Computed values

Within r²SCAN, Ba2MgAg4Sn3 in P-4m2 is found to have a closest Ag–Sn contact distance of 2.79 angstrom, a closest Mg–Ag contact distance of 2.82 angstrom and a closest Ba–Sn contact distance of 3.64 angstrom. Li3VCl6 in C2, no. 5 was studied in r²SCAN+U, where its V 3d electron count per atom (filled states) equals 3.4, its mean energy of the filled vanadium 3d states measured from the valence band edge equals -1.87 eV, its Cl 3p electron count per atom (filled states) equals 5.6 and its mean energy of the filled chlorine 3p states measured from the valence band edge equals -2.37 eV.